DFT results

[r2SCAN] CoAl6Si2 (P-62m), (10-10) surface, ending in Al over Si: tensile surface stress averaged over directions = 0.7 N/m
[r2SCAN] fluorite-type AuGa2 (111) surface, terminated by Ga over Au: tensile surface stress averaged over directions = 0.7 N/m
[r2SCAN] Ni2CuSn (Fm-3m), (110) surface, ending in Ni2CuSn over Ni2CuSn: tensile surface stress averaged over directions = 3.2 N/m
[r2SCAN] Ba4YCo3O12 (C2/m), (100) surface, ending in O over Ba: tensile surface stress averaged over directions = 0.8 N/m
[r2SCAN] La6N3SeS2 (100) surface (C2/m, #12), terminated by La over NS: tensile surface stress averaged over directions = 1.5 N/m
[r2SCAN] Hf4ZrN5 (I4/m), (100) surface, ending in half a plane of ZrN over HfN: tensile surface stress averaged over directions = 2.6 N/m
[r2SCAN] K2U3O8(IO3)4 (011) surface (P-1, #2), terminated by K over O: tensile surface stress averaged over directions = -0.1 N/m
[r2SCAN] TiFeIrIn (110) surface (F-43m, #216), terminated by TiFeIrIn over TiFeIrIn: tensile surface stress averaged over directions = 2.4 N/m
[r2SCAN] LaOs4B4 (100) surface (P42/n, #86), terminated by B over B and Os: tensile surface stress averaged over directions = -0.7 N/m
[r²SCAN+rVV10] Rb4P21I (Cmcm), (010) surface, ending in half a plane of Rb over P: tensile surface stress averaged over directions = 0.0 N/m
[r²SCAN+rVV10] Ba3GaS4Br (011) surface (Pnma, #62), terminated by Br over Ba: tensile surface stress averaged over directions = 0.2 N/m
[r2SCAN] ScAlCO (R-3m), (0001) surface, ending in half a plane of Sc over O: tensile surface stress averaged over directions = -4.5 N/m
[r2SCAN] alpha-Y (10-11) surface, terminated by Y over Y: tensile surface stress averaged over directions = 0.5 N/m
[r2SCAN] NbPtSi (210) surface (Pnma, #62), terminated by Si over Nb: tensile surface stress averaged over directions = 3.6 N/m
[r2SCAN] Ti3Rh2In3 (0001) surface (P-62m, #189), terminated by a half layer of Ti over Rh2In3: tensile surface stress averaged over directions = 0.6 N/m
[r²SCAN+rVV10] Ba2As (110) surface (I4/mmm, #139), terminated by a half layer of Ba over BaAs: tensile surface stress averaged over directions = 0.7 N/m
[r²SCAN+rVV10] C24H28B2CaN16O2 (10-1) surface (P-1, #2), terminated by H over H and HN: tensile surface stress averaged over directions = 0.1 N/m
[r2SCAN] Nb7Mo (P4/mmm), (110) surface, ending in Nb7Mo over Nb7Mo: tensile surface stress averaged over directions = 2.9 N/m
[r2SCAN] Pd2Si (100) surface (P4/nmm, #129), terminated by Pd2Si over Pd2Si: tensile surface stress averaged over directions = 0.4 N/m
[r2SCAN] FePdTeO6 (100) surface (P42nm, #102), terminated by O over 2 O: tensile surface stress averaged over directions = 1.5 N/m
[r2SCAN] TaMn2B4 (001) surface (Immm, #71), terminated by Mn over B: tensile surface stress averaged over directions = -0.7 N/m
[r2SCAN] Ba4ErRu3O12 (11-1) surface (Cm, #8), terminated by BaO over BaO3 (remark: 4f levels left out): tensile surface stress averaged over directions = 0.6 N/m
[r2SCAN] TaRu (001) surface (P4/mmm, #123), terminated by a half layer of Ru over Ta: tensile surface stress averaged over directions = 2.5 N/m
[r²SCAN+rVV10] NaZr2AsTe2 (01-12) surface (R-3m, #166), terminated by Te over Zr: tensile surface stress averaged over directions = 0.7 N/m